Calculated properties

Calculations on RbLiHfO3 (space group Cmcm) with r2SCANh yield a formation enthalpy of -2.79 eV/atom.
With r2SCAN+rVV10, we obtain for KMgInSb2 (space group Pmc21) a formation enthalpy of -0.50 eV/atom.
Calculations on Li8MgGe (space group R-3m) (ISPIN = 1) with GGA-PBE yield a formation enthalpy of -0.15 eV/atom.
Calculations on Lu4Pt7Al6 (space group Im-3m) with GGA-PBE yield a formation enthalpy of -1.12 eV/atom.
Calculations on Ni2(AsO4)F (space group I41/amd) with PBE+U yield a formation enthalpy of -1.62 eV/atom.
Calculations on Li3InCl6 (space group C2) with r2SCAN+rVV10 yield a formation enthalpy of -1.84 eV/atom.
With r2SCAN+rVV10, we obtain for KMnSb (space group P4/nmm) a formation enthalpy of -0.54 eV/atom.
Calculations on LuFeSi (space group Pnma) with GGA-PBEsol yield a formation enthalpy of -0.67 eV/atom.
Calculations on CaFe4S2 (space group P42/mnm) with r²SCAN yield a formation enthalpy of -0.47 eV/atom.
With r2SCANh, we obtain for KLaAlF7 (space group C2/m) a formation enthalpy of -4.02 eV/atom.
With HSE, we obtain for Sr2MnTeO6 (space group Fm-3m) a formation enthalpy of -2.16 eV/atom.
With r²SCAN, we obtain for Li2TiV2O5 (space group C2/m) a formation enthalpy of -2.66 eV/atom.
Calculations on NaTlCr2Cl6 (space group R3) with r2SCAN+rVV10 yield a formation enthalpy of -1.52 eV/atom.
With rev-vdW-DF2, we obtain for PdIF (space group Pc) a formation enthalpy of -0.71 eV/atom.
With r²SCAN, we obtain for Ti2V2O9 (space group R-3m) a formation enthalpy of -2.83 eV/atom.
With r2SCAN+U, we obtain for Ni3OsO6 (space group R3) a formation enthalpy of -1.19 eV/atom.
With r²SCAN, we obtain for Mg5Ag (space group R32) a formation enthalpy of -0.06 eV/atom.
With r²SCAN, we obtain for BaSr2Zn3Sn3 (space group P-6m2) a formation enthalpy of -0.60 eV/atom.
With r2SCAN+rVV10, we obtain for LaScOSe2 (space group P21/m) a formation enthalpy of -2.81 eV/atom.
Calculations on SiPN3 (space group Cc) with DFT-LDA yield a formation enthalpy of -0.99 eV/atom.
Calculations on Sm2RuAl3 (space group R-3m) with GGA-PBE yield a formation enthalpy of -0.51 eV/atom.
Calculations on SrClF (space group R-3m) with r2SCAN+rVV10 yield a formation enthalpy of -3.53 eV/atom.
Calculations on LaMoN3 (space group Pna21) with r2SCAN+rVV10 yield a formation enthalpy of -1.16 eV/atom.
Calculations on RbAu2Br7 (space group C2/c) with r2SCAN+rVV10 yield a formation enthalpy of -0.55 eV/atom.